{"formula": "bare Cu(111)", "case": "reaction Mo(PhEt)2 → C16H19Mo* + H* (by C-H scission; Mo(PhEt)2 = bis(ethylbenzene)molybdenum), 1.48 nm² cell, gas at 10 Pa", "xc": "transition-state theory on rev-vdW-DF2//r²SCAN+rVV10", "remark": "this method missed its lab check on sticking probabilities; a structure isn't fully relaxed; the path was followed in a higher electronic state; the saddle may be that of another motion; with estimated vibrations", "log10 of the probability of reaction per gas-surface collision at 250 °C": -7.6}
{"formula": "amorphous SiO2 with 4.1 OH per nm²", "case": "hydridodimethylaluminium adsorbed on a full inhibitor layer of (dimethylamino)trimethylsilane (bound by SiMe3(NMe2) + H* → SiC3H9* + C2H7N; 2.8 per nm²), less one molecule per cell,, 1.45 nm² cell", "xc": "transition-state theory on optB88-vdW//r²SCAN+rVV10", "remark": "not checked against measurements; one patch of a glass that a learned potential made; the slab has a lower form; with estimated vibrations", "Arrhenius Ea for molecular desorption at 250 °C [eV]": 0.95, "decadic logarithm of the molecular desorption rate constant in s⁻¹ at 150 °C": 7.6, "decadic logarithm of the molecular desorption rate constant in s⁻¹ at 250 °C": 9.8, "decadic logarithm of the molecular desorption rate constant in s⁻¹ at 350 °C": 11.2}
{"formula": "bare Co(0001) slab", "case": "reaction HfCp2Cl2 → Hf(C5H5)2Cl* + Cl* (HfCp2Cl2 = dichlorobis(cyclopentadienyl)hafnium), 0.84 nm² cell, gas at 10 Pa", "xc": "transition-state theory on r²SCAN+rVV10", "remark": "this method missed its lab check on sticking probabilities; a higher saddle may lie on the way; crowded by its periodic images; the adsorbed molecule has a nearly broken bond", "base-10 logarithm of the Arrhenius A factor for reaction from the adsorbed precursor state in s⁻¹ at 250 °C": 12.0, "lg(k/s⁻¹) for the reaction starting from the adsorbed state, 250 °C": 10.8}
{"formula": "disordered RuO₂ adlayer on Ru(0001) with surface OH coverage of 3.8 per nm² (model of native RuOx on Ru)", "case": "reaction HfCp2Cl2 → Hf(C5H5)Cl2* + C5H5* (with further changes of bonds; HfCp2Cl2 = dichlorobis(cyclopentadienyl)hafnium), 1.57 nm² cell", "xc": "r²SCAN+rVV10", "remark": "this method missed its lab check on barriers; a lower path may exist; one patch of a glass that a learned potential made; other bonds change too", "apparent barrier (transition state vs. separated reactants) [eV]": -0.51}
{"formula": "bare TiN(100) slab", "case": "inhibitor layer of benzaldehyde (bound by benzaldehyde → benzaldehyde*), 1.78 nm² cell, 0.6 molecules per nm²", "xc": "transition-state theory on rev-vdW-DF2//r²SCAN+rVV10", "remark": "r2SCAN+rVV10 missed its lab check on layers' densities and losses", "decadic logarithm of the molecular desorption rate constant in s⁻¹ at 150 °C": 0.5, "decadic logarithm of the molecular desorption rate constant in s⁻¹ at 250 °C": 4.1, "decadic logarithm of the molecular desorption rate constant in s⁻¹ at 350 °C": 6.5, "decadic logarithm of the molecular desorption rate constant in s⁻¹ at 450 °C": 8.2}
{"formula": "amorphous Si3N4 with 4.3 NH2 and 4.3 NH per nm², carrying the product of CoCp(CO)2 → Co(C5H5)(CO)* + CO", "case": "reaction Co(C5H5)(CO)* + H2 → CoH(CO)* + CpH, 1.16 nm² cell", "xc": "optB88-vdW//r²SCAN+rVV10", "remark": "not checked against measurements; its edge-sharing tetrahedra may be unusually reactive; one patch of a glass that a learned potential made; the precursor's own reaction is doubtful; the reference surface relaxed to a lower form; the slab has a lower form", "adsorbed-product state energy with respect to the isolated reactants [eV]": 1.38, "overall energy change of reaction from isolated reactants to isolated products [eV]": 2.02, "reaction energy from the separated reactants to the separated products, with the surface annealed [eV]": 1.21, "reaction energy for desorption of the gaseous product [eV]": 0.64}
{"formula": "a-HfO₂ (6.7 OH/nm²)", "case": "HfCl4 adsorbed on a full inhibitor layer of CF3C2H4SH (bound by CF3C2H4SH + OH* → C3H4SF3* + H2O; 3.3 per nm²), less one molecule per cell,, 1.19 nm² cell, gas at 10 Pa", "xc": "transition-state theory on r²SCAN+rVV10", "remark": "not checked against measurements; one patch of a glass that a learned potential made; with estimated vibrations", "common logarithm of the fraction of sites occupied by the intact molecule at equilibrium at 250 °C, disregarding reactions": 0.0}
{"formula": "bare W(110) slab", "case": "reaction MoCl5 → MoCl4* + Cl* at a full inhibitor layer of octylphosphonic acid (bound by OctPO3H2 → PC8H18O3* + ½ H2; 5.4 per nm²), less one molecule per cell,, 1.48 nm² cell", "xc": "r²SCAN+rVV10", "remark": "not checked against measurements; an inhibitor lifts off the surface, over an unknown barrier; from a constrained structure, not a true saddle; includes a rearrangement of the surface; other bonds change too; the inhibitors move aside, over an unknown barrier; the reference layer relaxed to a lower form; the top may be a constrained point on the way into the layer; the top may be too high", "apparent barrier (transition state vs. separated reactants) [eV]": -0.97, "shift of the transition-state energy by the inhibitor, inhibited less uninhibited surface, each at its best site [eV]": 5.79}
{"formula": "AlN(0001), with NH2 on three in four of the top Al atoms and NH3 on the rest, carrying the product of N-H* + MoO2Br2 → N-MoO2Br* + HBr", "case": "reaction MoO2Br* + H2 → MoHO2* + HBr, 1.00 nm² cell", "xc": "HSE06-D3(BJ)//r²SCAN+rVV10", "remark": "not checked against measurements; the polar slab has an unscreened field; the precursor's own reaction is doubtful", "overall energy change of reaction from isolated reactants to isolated products [eV]": 1.45}
{"formula": "amorphous Al2O3 with 7.2 OH per nm²", "case": "reaction O-H* + MoCl5 → O-MoCl4* + HCl at a full inhibitor layer of pinacolborane (bound by HBpin + H* → BC6H12O2* + H2; 2.7 per nm²), less one molecule per cell,, 1.11 nm² cell", "xc": "r²SCAN+rVV10", "remark": "one patch of a glass that a learned potential made; the slab has a lower form", "TS bond length of the reacting H–Cl pair [Å]": 1.61, "TS bond length of the reacting Mo–O pair [Å]": 1.88, "TS bond length of the reacting O–H pair [Å]": 1.12, "TS bond length of the reacting Mo–Cl pair [Å]": 3.04}
{"formula": "bare Ru(0001)", "case": "reaction HfCl4 → HfCl3* + Cl* at a full inhibitor layer of butylsilane (bound by SiH3(nBu) → SiC4H10* + H2; 6.3 per nm²), 1.57 nm² cell, gas at 10 Pa", "xc": "transition-state theory on optB88-vdW//r²SCAN+rVV10", "remark": "not checked against measurements; from a constrained structure, not a true saddle; the inhibitors move aside, over an unknown barrier; the reference layer relaxed to a lower form; with estimated vibrations", "Arrhenius activation energy at 250 °C, relative to the adsorbed state [eV]": 5.10, "lg(k/s⁻¹) for the reaction starting from the adsorbed state, 250 °C": -37.2, "log10 of the probability of reaction per gas-surface collision at 250 °C": -50.2}
{"formula": "wurtzite CoO(0001) with 5.7 bridging OH per nm² (a model of native cobalt oxide)", "case": "H2O adsorbed on a full inhibitor layer of butanethiol (bound by BuSH + OH* → C4H9S* + H2O; 5.7 per nm²), 1.40 nm² cell", "xc": "optB88-vdW//r²SCAN+rVV10", "remark": "r2SCAN+rVV10 missed its lab check on layers' densities and losses; includes a rearrangement of the surface; this method nearly closes the oxide's gap", "energy of molecular adsorption, with negative values meaning bound [eV]": 0.07}
{"formula": "amorphous Ta2O5 with 4.7 OH per nm²", "case": "reaction Ru(tmm)(CO)3 → Ru(tmm)(CO)2* + CO (Ru(tmm)(CO)3 = tricarbonyl(trimethylenemethane)ruthenium) at a full inhibitor layer of butylphosphonic acid (bound by BuPO3H2 + OH* → PC4H10O3* + H2O; 4.7 per nm²), less one molecule per cell,, 1.27 nm² cell", "xc": "HSE06-D3(BJ)//r²SCAN+rVV10", "remark": "not checked against measurements; a surface atom is drawn up, over an unknown barrier; one patch of a glass that a learned potential made; the reference layer relaxed to a lower form; the slab has a lower form", "overall energy change of reaction from isolated reactants to isolated products [eV]": 2.52}
{"formula": "uncovered cubic TaN(100) in a distorted form", "case": "MoO2Cl2 adsorbed on a full inhibitor layer of bis(dimethylamino)dimethylsilane (bound by SiMe2(NMe2)2 → SiC4H12N* + C2H6N*; 1.3 per nm²), 1.54 nm² cell, gas at 10 Pa", "xc": "transition-state theory on optB88-vdW//r²SCAN+rVV10", "remark": "not checked against measurements; its electronic state is in doubt; the ideal slab's distortion is peculiar to this cell; with estimated vibrations", "common logarithm of the fraction of sites occupied by the intact molecule at equilibrium at 400 °C, disregarding reactions": 0.0}
{"formula": "amorphous InGaZnO4 with 6.9 OH per nm²", "case": "reaction MoF6 → MoF5* + F* (with one of the surface's O pulled off it and onto the Mo), 1.16 nm² cell", "xc": "r²SCAN+rVV10", "remark": "this method missed its lab check on barriers; an approximate top, which may be no true saddle; one patch of a glass that a learned potential made; other bonds change too; the saddle covers only part of the step; the saddle may be that of another motion; the slab has a lower form", "apparent barrier (transition state vs. separated reactants) [eV]": -2.16}
{"formula": "hydroxylated rutile SnO₂ (110) slab with 4.7 terminal OH/nm² and 4.7 bridging OH/nm²", "case": "bis(ethylcyclopentadienyl)ruthenium adsorbed, 1.29 nm² cell", "xc": "HSE06-D3(BJ)//r²SCAN+rVV10", "remark": "not checked against measurements; an electron probably moves on adsorption; sensitive to the slab's thickness", "energy of molecular adsorption, with negative values meaning bound [eV]": -0.91}
{"formula": "Si(100)-(2×1), with one OH and one H on each dimer, and every OH on the same side of the row", "case": "MoOCl4 adsorbed, 1.18 nm² cell, gas at 10 Pa", "xc": "transition-state theory on rev-vdW-DF2//r²SCAN+rVV10", "remark": "not checked against measurements; an electron probably moves on adsorption", "common logarithm of the fraction of sites occupied by the intact molecule at equilibrium at 250 °C, disregarding reactions": -3.0}
{"formula": "Ge(100)-(2×1):H with one H per dimer atom", "case": "reaction Ge-H* + SiCl4 → Ge-Cl* + SiHCl3, 1.28 nm² cell, gas at 10 Pa", "xc": "transition-state theory on r²SCAN+rVV10", "remark": "this method missed its lab check on sticking probabilities", "Arrhenius activation energy at 250 °C, relative to the adsorbed state [eV]": 1.50, "base-10 logarithm of the Arrhenius A factor for reaction from the adsorbed precursor state in s⁻¹ at 250 °C": 12.2, "lg(k/s⁻¹) for the reaction starting from the adsorbed state, 250 °C": -2.3, "log10 kr (reverse reaction, kr in s⁻¹) at 250 °C": -1.5, "log10 of the probability of reaction per gas-surface collision at 250 °C": -15.8}
{"formula": "a-WO₃ surface (4.1 OH nm⁻²) representing the native oxide of tungsten", "case": "reaction O-[C6H11]* + HfCl4 → O-HfCl3* + [C6H11]Cl at a full inhibitor layer of 3-hexyne (bound by hexyne + H* → C6H11*; 2.7 per nm²), less one molecule per cell,, 1.46 nm² cell, gas at 10 Pa", "xc": "transition-state theory on optB88-vdW//r²SCAN+rVV10", "remark": "not checked against measurements; from a constrained structure, not a true saddle; its electronic state is in doubt; one patch of a glass that a learned potential made; other bonds change too; with estimated vibrations", "log10 of net reaction events per site per second at 150 °C, disregarding competing reactions": -20.3, "log10 of net reaction events per site per second at 250 °C, disregarding competing reactions": -16.2, "log10 of net reaction events per site per second at 350 °C, disregarding competing reactions": -13.5}
{"formula": "amorphous MoO3 with 4.1 OH per nm² (a model of molybdenum's native oxide), carrying the product of O-H* + MoO2Br2 → O-MoO2Br* + HBr", "case": "reaction MoO2Br* + H2 → MoHO2* + HBr, 1.46 nm² cell, gas at 10 Pa", "xc": "transition-state theory on optB88-vdW//r²SCAN+rVV10", "remark": "not checked against measurements; one patch of a glass that a learned potential made; the precursor's own reaction is doubtful", "Arrhenius activation energy at 250 °C, relative to the adsorbed state [eV]": 1.30, "lg(k/s⁻¹) for the reaction starting from the adsorbed state, 250 °C": -3.0, "log10 kr (reverse reaction, kr in s⁻¹) at 250 °C": 10.1, "EA (Arrhenius) for volatile product desorption at 250 °C [eV]": 0.29, "log10 of the rate coefficient for desorption of the gaseous product in s⁻¹ at 250 °C": 11.9, "log10 of the probability of reaction per gas-surface collision at 250 °C": -15.1}
{"formula": "bare Pt(111)", "case": "H2O adsorbed on a full inhibitor layer of butylphosphonic acid (bound by BuPO3H2 → PC4H10O3* + ½ H2; 4.8 per nm²), 1.67 nm² cell", "xc": "r²SCAN+rVV10", "d(H_ads–O_surf), shortest [Å]": 1.74, "q_Bader of the adsorbed molecule [e]": -0.02}
{"formula": "bare Mo(110) slab", "case": "reaction Si(OH)(OtBu)3 → Si(OtBu)3* + OH* (Si(OH)(OtBu)3 = tris(tert-butoxy)(hydroxy)silane) at a full inhibitor layer of butanethiol (bound by BuSH → C4H9S* + ½ H2; 5.9 per nm²), 1.54 nm² cell, gas at 10 Pa", "xc": "transition-state theory on r²SCAN+rVV10", "remark": "not checked against measurements; a structure isn't fully relaxed; a surface atom is drawn up, over an unknown barrier; from a constrained structure, not a true saddle; the final products' energy is unknown; with estimated vibrations", "log10 of net reaction events per site per second at 150 °C, disregarding competing reactions": -108.9, "log10 of net reaction events per site per second at 250 °C, disregarding competing reactions": -88.8, "log10 of net reaction events per site per second at 350 °C, disregarding competing reactions": -75.1}